Simulation summary

r2SCAN run on Ti3CAs (Cmcm, orthorhombic) finished: avg. Bader charge (Ti) = 1.31 e, avg. Bader charge (C) = -2.14 e, avg. Bader charge (As) = -1.78 e
r2SCAN run on silver titanium fluoride (Ag6TiF12) (R-3, rhombohedral) finished: avg. Bader charge (Ag) = 0.98 e, avg. Bader charge (Ti) = 2.53 e, avg. Bader charge (F) = -0.70 e
r2SCAN run on intermetallic Co2Ni (Pnma, orthorhombic) finished: avg. Bader charge (Co) = 0.09 e, avg. Bader charge (Ni) = -0.18 e
r2SCAN run on yttrium niobium carbide (Y2NbC2) (C2/c, monoclinic) finished: avg. Bader charge (Y) = 1.57 e, avg. Bader charge (Nb) = 1.01 e, avg. Bader charge (C) = -2.07 e
r²SCAN+rVV10 run on rubidium protactinium chloride (RbPaCl6) (R-3m, rhombohedral) finished: avg. Bader charge (Rb) = 0.90 e, avg. Bader charge (Pa) = 2.67 e, avg. Bader charge (Cl) = -0.60 e
r2SCAN run on iron nickel phosphide (Fe3NiP8) (P2/m, monoclinic) finished: avg. Bader charge (Fe) = 0.37 e, avg. Bader charge (Ni) = 0.21 e, avg. Bader charge (P) = -0.17 e
r2SCAN run on LiNi4Al3 (P4/mmm) finished: avg. Bader charge (Li) = 0.83 e, avg. Bader charge (Ni) = -1.63 e, avg. Bader charge (Al) = 1.89 e
r2SCAN run on actinium rhenium hydride (AcReH9) (P63/mmc, hexagonal) finished: avg. Bader charge (Ac) = 2.06 e, avg. Bader charge (Re) = 1.16 e, avg. Bader charge (H) = -0.36 e
r2SCAN run on palladium bismuth sulfide (Pd3Bi2S2) (I213, cubic) finished: avg. Bader charge (Pd) = -0.09 e, avg. Bader charge (Bi) = 0.68 e, avg. Bader charge (S) = -0.54 e
r²SCAN+rVV10 run on barium aluminum phosphide (Ba3Al3P5) (R-3c, rhombohedral) finished: avg. Bader charge (Ba) = 1.40 e, avg. Bader charge (Al) = 2.13 e, avg. Bader charge (P) = -2.12 e
r2SCAN run on TeOF2 (P21, monoclinic) finished: avg. Bader charge (Te) = 2.65 e, avg. Bader charge (O) = -1.18 e, avg. Bader charge (F) = -0.74 e
r²SCAN+rVV10 run on rubidium mercury tin iodide (Rb2Hg2SnI4) (I4/mmm, tetragonal) finished: avg. Bader charge (Rb) = 0.84 e, avg. Bader charge (Hg) = 0.00 e, avg. Bader charge (Sn) = 0.87 e, avg. Bader charge (I) = -0.64 e
r²SCAN+rVV10 run on C28H28N2O4 (P-1, triclinic) finished: avg. Bader charge (C) = 0.11 e, avg. Bader charge (H) = 0.08 e, avg. Bader charge (O) = -0.98 e, avg. Bader charge (N) = -0.70 e
r2SCAN run on dinickel silicide (P4/nmm, tetragonal) finished: avg. Bader charge (Ni) = -0.24 e, avg. Bader charge (Si) = 0.49 e
r2SCAN run on intermetallic Ti2Au6In (C2/m, monoclinic) finished: avg. Bader charge (Ti) = 1.58 e, avg. Bader charge (Au) = -0.67 e, avg. Bader charge (In) = 0.88 e
r²SCAN+rVV10 run on Ba4CaS5 (R-3m) finished: avg. Bader charge (Ba) = 1.45 e, avg. Bader charge (Ca) = 1.55 e, avg. Bader charge (S) = -1.47 e
r2SCAN run on intermetallic Zr2WIn (P4/mmm, tetragonal) finished: avg. Bader charge (Zr) = 1.20 e, avg. Bader charge (W) = -1.44 e, avg. Bader charge (In) = -0.95 e
r²SCAN+rVV10 run on BaSrIr (P21/m) finished: avg. Bader charge (Ba) = 0.70 e, avg. Bader charge (Sr) = 0.84 e, avg. Bader charge (Ir) = -1.54 e
r2SCAN run on SrSc2MgAu4 (R-3m) finished: avg. Bader charge (Sr) = 1.41 e, avg. Bader charge (Sc) = 1.63 e, avg. Bader charge (Mg) = 1.60 e, avg. Bader charge (Au) = -1.57 e
r2SCAN run on Sr2SnO(PO4)2 (C2/c) finished: avg. Bader charge (Sr) = 1.70 e, avg. Bader charge (Sn) = 2.65 e, avg. Bader charge (P) = 3.87 e, avg. Bader charge (O) = -1.53 e
r²SCAN+U run on FeGeMoO6 (P42nm) finished: avg. Bader charge (Fe) = 1.98 e, avg. Bader charge (Ge) = 2.57 e, avg. Bader charge (Mo) = 2.71 e, avg. Bader charge (O) = -1.21 e
r2SCAN run on palladium gallium telluride (Pd8Ga2Te) (C2/m, monoclinic) finished: avg. Bader charge (Pd) = -0.21 e, avg. Bader charge (Ga) = 0.68 e, avg. Bader charge (Te) = 0.32 e
r2SCAN run on Ta2Fe5SiB2 (P4/mbm, tetragonal) finished: avg. Bader charge (Ta) = 1.36 e, avg. Bader charge (Fe) = -0.28 e, avg. Bader charge (Si) = 0.13 e, avg. Bader charge (B) = -0.74 e
r2SCAN run on intermetallic YAuGa4 (Cmcm, orthorhombic) finished: avg. Bader charge (Y) = 1.64 e, avg. Bader charge (Au) = -1.30 e, avg. Bader charge (Ga) = -0.08 e